Calculated properties

Ni4Y3Ge4 (Immm); r²SCAN; lightness (L*): 73; a* (CIELAB colour): 3; b* value: -2; C*ab: 3
LaPt4In6 (I-42m); r²SCAN; lightness (L*): 80; a* (CIELAB colour): -1; b* value: 0.00; C*ab: 1
GaZn12Au6 (R-3); r²SCAN; lightness (L*): 88; a* (CIELAB colour): -1; b* value: -1; C*ab: 1
ZrNi15Ge4 (P4/mmm); r²SCAN; lightness (L*): 84; a* (CIELAB colour): 0.00; b* value: 9; C*ab: 9
Al3Ga4AuBa2 (P-4m2); r²SCAN; lightness (L*): 81; a* (CIELAB colour): -2; b* value: 1; C*ab: 2
Sr2RhN (P4/mmm); r2SCAN+rVV10; lightness (L*): 76; a* (CIELAB colour): -4; b* value: 3; C*ab: 5
Ni5ZrP (P4/mmm); r²SCAN; lightness (L*): 81; a* (CIELAB colour): -3; b* value: 3; C*ab: 5
Tl4SeS2 (Cmcm); r2SCAN+rVV10; lightness (L*): 64; a* (CIELAB colour): 3; b* value: 2; C*ab: 3
Hf2AlBi3 (P-4m2); r²SCAN; lightness (L*): 76; a* (CIELAB colour): -3; b* value: -1; C*ab: 4
InZrSe2 (C2/m); r2SCAN+rVV10; lightness (L*): 70; a* (CIELAB colour): -4; b* value: 5; C*ab: 6
Y2PtGe2 (P4/mbm); r²SCAN; lightness (L*): 75; a* (CIELAB colour): 0.00; b* value: 0.00; C*ab: 0.00
ZnAu5 (C2/m); r²SCAN; lightness (L*): 87; a* (CIELAB colour): 10; b* value: 24; C*ab: 26
Ru5Zr2GeSi2 (P4/mbm); r²SCAN; lightness (L*): 74; a* (CIELAB colour): 4; b* value: -3; C*ab: 5
LaPt2Ge (Pnma); r²SCAN; lightness (L*): 78; a* (CIELAB colour): -1; b* value: 5; C*ab: 5
Al2Zn2Sm (I4/mmm); r²SCAN; lightness (L*): 79; a* (CIELAB colour): 2; b* value: -2; C*ab: 3
Ga3Ge (P63/mmc); r²SCAN; lightness (L*): 97; a* (CIELAB colour): 0.00; b* value: 0.00; C*ab: 0.00
ordered Mg0.1875Zn0.8125 (Amm2); r²SCAN; lightness (L*): 94; a* (CIELAB colour): 3; b* value: 2; C*ab: 4
HgReTi2 (P4/mmm); r²SCAN; lightness (L*): 75; a* (CIELAB colour): 2; b* value: -6; C*ab: 6
Sn4In2Ca3 (C2/m); r²SCAN; lightness (L*): 79; a* (CIELAB colour): 0.00; b* value: -4; C*ab: 4
Ca2IrGa3 (R-3m); r²SCAN; lightness (L*): 80; a* (CIELAB colour): 2; b* value: 12; C*ab: 12
GaPtCoTi (F-43m); r²SCAN; lightness (L*): 78; a* (CIELAB colour): -3; b* value: 3; C*ab: 4
Ga3MgSr2Ge4 (P-4m2); r²SCAN; lightness (L*): 77; a* (CIELAB colour): -2; b* value: -5; C*ab: 6
La4Ni2Sn5 (C2/m); r²SCAN; lightness (L*): 75; a* (CIELAB colour): 2; b* value: 2; C*ab: 2
SnCuAg2 (F-43m); r²SCAN; lightness (L*): 83; a* (CIELAB colour): -2; b* value: -1; C*ab: 2
In8CuSc2 (P4/mmm); r²SCAN; lightness (L*): 85; a* (CIELAB colour): 2; b* value: 1; C*ab: 2
Sn2PdMgLa (I-4m2); r²SCAN; lightness (L*): 75; a* (CIELAB colour): 0.00; b* value: -1; C*ab: 1
La2IrSi (P21/m); r²SCAN; lightness (L*): 74; a* (CIELAB colour): -1; b* value: 2; C*ab: 2
GaIr4La (P6/mmm); r²SCAN; lightness (L*): 79; a* (CIELAB colour): 7; b* value: -4; C*ab: 8
Ni3RhGe4 (Pm); r²SCAN; lightness (L*): 77; a* (CIELAB colour): -1; b* value: 3; C*ab: 3
ZnNi3Si5 (C2/c); r²SCAN; lightness (L*): 69; a* (CIELAB colour): -3; b* value: -12; C*ab: 12
NiCo4 (Immm); r²SCAN; lightness (L*): 83; a* (CIELAB colour): 3; b* value: 4; C*ab: 5
Pt2Pr3 (R-3); r²SCAN; lightness (L*): 79; a* (CIELAB colour): 1; b* value: 12; C*ab: 12